Q: What does HSE06 give for Cs3KRb2S6 (Imm2)?
A: The calculated smallest direct gap is 3.079 eV.

Q: What does rMGGAC give for orthorhombic GeHf2O8Zr (Cmmm)?
A: The calculated smallest direct gap is 3.269 eV.

Task: estimate the r²SCANh result for monoclinic Hf3PtS2Se6 (P2/m).
Answer: calculated smallest direct gap 1.080 eV

Task: estimate the DD-RSH-CAM result for monoclinic ordered Sn0.5Si2.5N4 (Pm) (shear strain of +2.25% between the [010] and [001] directions) (remark: doubtful: differences from other cells or methods may come from unequal k-meshes, smearings or other settings).
Answer: calculated smallest direct gap 5.664 eV

Task: estimate the HSE03 result for tetragonal BeN2Pb (I-42d) (in the BeGeN2 lattice).
Answer: calculated smallest direct gap 1.430 eV

Task: estimate the HSE06 result for orthorhombic ordered In0.5Ga0.5P0.5As0.5 (Pmm2) ((001) biaxial strain, ε∥ = +1.6%, ε⊥ = 0).
Answer: calculated smallest direct gap 0.939 eV, energy relative to the unstrained cell 5.806 meV/atom and mean in-plane stress, positive in tension 2.356 GPa

Q: What does LC-ωPBE give for orthorhombic ordered CuGa0.5Al0.5Se2 (Aem2) ((001) biaxial strain, ε∥ = +3.6%, ε⊥ = 0)?
A: The calculated smallest direct gap is 5.302 eV.

Q: What does r²SCAN0 give for triclinic C13H16Ru (P-1) (under 8 GPa pressure)?
A: The calculated smallest direct gap is 5.199 eV.